## ZnGeN2 in R-3m, #166, (10-10)-plane biaxial strain: +1.5%
LDA results
remark: doubtful
hole mass (harmonic mean over directions): 0.616 m_e

## GeBiSbTe4, sheet, +3% biaxial strain in its plane
GLLB-SC results
hole mass (harmonic mean over directions): 0.605 m_e

## Ca2BiTaO6 in Pmm2
rev-vdW-DF2 results
remark: doubtful
hole mass (harmonic mean over directions): 1.238 m_e

## GeZr3O8 in I4/mmm, #139
r2SCAN results
remark: doubtful: the gap is so narrow that the bands may be inverted
hole mass (harmonic mean over directions): 1.037 m_e

## AlGaInP3 in Cm, #8
PBE results
hole mass (harmonic mean over directions): 0.275 m_e

## YScO3 in P63/mmc, +1.6% uniaxial strain along [1-100], other dimensions held
PBE results
remark: doubtful
hole mass (harmonic mean over directions): 1.415 m_e

## BaO in P4/nmm, #129, at the lattice parameters of PbO
r2SCAN+D3(BJ) results
hole mass (harmonic mean over directions): 1.486 m_e

## Sn2ZnMgO6 in R3, #146
LDA results
hole mass (harmonic mean over directions): 1.935 m_e